Simulation summary

When a neutral S vacancy in marcasite FeS2 in Pnnm (24-atom cell) is calculated with r2SCAN, the mean outward displacement of first-shell atoms from the defect site is -0.010 Å and the maximum host-atom displacement is 0.236 Å. When a neutral La vacancy (next to 1 La, 12 Pt and 3 Zn) in La3Pt8Zn in Cm (36-atom cell) is calculated with PBEsol, the mean outward displacement of first-shell atoms from the defect site is -0.264 Å and the maximum host-atom displacement is 1.248 Å. When a neutral Sn vacancy (site 2 of 2) in MgSnSb in P1 (24-atom cell) is calculated with PBEsol, the mean outward displacement of first-shell atoms from the defect site is -0.424 Å and the maximum host-atom displacement is 1.248 Å. When a neutral B vacancy in In$_{2}$BPAs$_{2}$ in Imm2 (30-atom cell) is calculated with r2SCAN, the mean outward displacement of first-shell atoms from the defect site is 0.277 Å and the maximum host-atom displacement is 0.503 Å. When a neutral Br vacancy in FrHClBr in Pm (32-atom cell) is calculated with r2SCAN, the mean outward displacement of first-shell atoms from the defect site is -1.240 Å and the maximum host-atom displacement is 1.245 Å. When a neutral B vacancy (next to 1 N) in GaB$_{2}$NAs$_{2}$ in P3m1 (54-atom cell) is calculated with r2SCAN, the mean outward displacement of first-shell atoms from the defect site is 0.242 Å and the maximum host-atom displacement is 0.242 Å. When a neutral La vacancy (site 1 of 3) in La$_{3}$LuO$_{6}$ in Pm (30-atom cell) is calculated with r2SCAN, the mean outward displacement of first-shell atoms from the defect site is 0.307 Å and the maximum host-atom displacement is 1.561 Å. When a neutral As vacancy (site 6 of 6) in Ga3Al5As8 in Cm (32-atom cell) is calculated with r2SCAN, the mean outward displacement of first-shell atoms from the defect site is -0.176 Å and the maximum host-atom displacement is 0.524 Å. When a neutral Sb vacancy (site 4 of 6) in InAl5Sb6 in Pm (24-atom cell) is calculated with PBEsol, the mean outward displacement of first-shell atoms from the defect site is -0.250 Å and the maximum host-atom displacement is 1.152 Å. When neutral Se on the S site (site 1 of 2) in Sc$_{4}$AuSeS$_{2}$ in P2/m (32-atom cell) is calculated with r2SCAN, the mean outward displacement of first-shell atoms from the defect site is 0.079 Å and the maximum host-atom displacement is 0.089 Å. We ran r2SCAN on neutral Pt on the Sc site in ScPt$_{5}$P in P4/mmm (28-atom cell) and found that its mean outward displacement of first-shell atoms from the defect site is -0.003 Å and its maximum host-atom displacement is 0.024 Å. We ran r2SCAN on a neutral Sr vacancy in Sr$_{2}$RuFeO$_{6}$ in C2/m (40-atom cell) and found that its mean outward displacement of first-shell atoms from the defect site is 0.086 Å and its maximum host-atom displacement is 0.213 Å. We ran r2SCAN on neutral Nb on the Ir site in Nb$_{8}$Ir in Fmmm (36-atom cell) and found that its mean outward displacement of first-shell atoms from the defect site is 0.032 Å and its maximum host-atom displacement is 0.039 Å. When a neutral C vacancy (site 3 of 3) in Hf$_{5}$TiC$_{6}$ in P$\bar{3}$m1 (36-atom cell) is calculated with r2SCAN, the mean outward displacement of first-shell atoms from the defect site is 0.100 Å and the maximum host-atom displacement is 0.101 Å. We ran r2SCAN on a neutral Cs vacancy (site 2 of 2) in Cs$_{2}$Na$_{3}$LiAs$_{2}$ in Pm (32-atom cell) and found that its mean outward displacement of first-shell atoms from the defect site is -0.064 Å and its maximum host-atom displacement is 0.499 Å. When a neutral Ge vacancy (next to 4 Si) in Ge$_{3}$Si$_{4}$C$_{3}$ in Cm (30-atom cell) is calculated with r2SCAN, the mean outward displacement of first-shell atoms from the defect site is -0.465 Å and the maximum host-atom displacement is 1.023 Å. We ran r2SCAN on a neutral Ta-on-Nb antisite in TaNbO5 in P2/m (28-atom cell) and found that its mean outward displacement of first-shell atoms from the defect site is -0.008 Å and its maximum host-atom displacement is 0.171 Å. We ran r2SCAN on a neutral Y vacancy in LaYAl$_{2}$ in Fm$\bar{3}$m (32-atom cell) and found that its mean outward displacement of first-shell atoms from the defect site is -0.018 Å and its maximum host-atom displacement is 0.095 Å. When a neutral Si vacancy in Zr$_{3}$Co$_{4}$Ge$_{2}$Si$_{2}$ in Immm (33-atom cell) is calculated with r2SCAN, the mean outward displacement of first-shell atoms from the defect site is 0.071 Å and the maximum host-atom displacement is 1.877 Å. We ran r2SCAN on a neutral Au-on-Ni antisite in RhNiAuIn in F-43m (32-atom cell) and found that its mean outward displacement of first-shell atoms from the defect site is 0.073 Å and its maximum host-atom displacement is 0.076 Å. When a neutral Pd vacancy in CaPd$_{2}$Sn in P6$_{3}$/mmc (32-atom cell) is calculated with r2SCAN, the mean outward displacement of first-shell atoms from the defect site is -0.001 Å and the maximum host-atom displacement is 0.210 Å. When a neutral Mo vacancy in Zr$_{2}$MoRh in P4/mmm (32-atom cell) is calculated with r2SCAN, the mean outward displacement of first-shell atoms from the defect site is -0.044 Å and the maximum host-atom displacement is 0.044 Å. We ran r2SCAN on a neutral Al vacancy in Ti$_{3}$Pd$_{2}$Al$_{2}$ in R$\bar{3}$m (28-atom cell) (remark: doubtful) and found that its mean outward displacement of first-shell atoms from the defect site is -0.197 Å and its maximum host-atom displacement is 1.380 Å. When a neutral As vacancy (site 1 of 4) in In$_{3}$PAs$_{2}$ in P3m1 (48-atom cell) is calculated with r2SCAN, the mean outward displacement of first-shell atoms from the defect site is -0.239 Å and the maximum host-atom displacement is 0.552 Å. When a neutral Ru vacancy in RuSe2 in Pa-3 (24-atom cell) is calculated with r2SCAN, the mean outward displacement of first-shell atoms from the defect site is 0.046 Å and the maximum host-atom displacement is 0.049 Å. When neutral Au on the Sn site in Au$_{3}$In$_{4}$Sn$_{2}$ in P$\bar{3}$m1 (36-atom cell) is calculated with r2SCAN, the mean outward displacement of first-shell atoms from the defect site is 0.099 Å and the maximum host-atom displacement is 0.195 Å. When a neutral Se vacancy (site 1 of 2) in MnSe in R$\bar{3}$m (24-atom cell) is calculated with PBEsol (remark: not the ground state), the mean outward displacement of first-shell atoms from the defect site is -0.678 Å and the maximum host-atom displacement is 0.678 Å. We ran r2SCAN on a neutral Ga vacancy (site 6 of 6) in InGa6P3As4 in P1 (28-atom cell) and found that its mean outward displacement of first-shell atoms from the defect site is -0.145 Å and its maximum host-atom displacement is 0.286 Å. When a neutral Se vacancy (site 3 of 3) in Ba$_{2}$Se$_{3}$S in P1 (36-atom cell) is calculated with r2SCAN, the mean outward displacement of first-shell atoms from the defect site is -0.229 Å and the maximum host-atom displacement is 0.234 Å. When neutral S on the Se site in monoclinic ReS₅SeTa₂ in Cm, #8 (cell size N_atoms = 36) is calculated with r2SCAN+D3(BJ), the mean outward displacement of first-shell atoms from the defect site is -0.018 Å and the maximum host-atom displacement is 0.042 Å. We ran r2SCAN on a neutral Ta vacancy in TaFe4Zn in F-43m (24-atom cell) and found that its mean outward displacement of first-shell atoms from the defect site is -0.009 Å and its maximum host-atom displacement is 0.067 Å. We ran r2SCAN on a neutral B-on-As antisite (site 2 of 2) in B3N2As in P3m1 (48-atom cell) and found that its mean outward displacement of first-shell atoms from the defect site is -0.225 Å and its maximum host-atom displacement is 0.236 Å.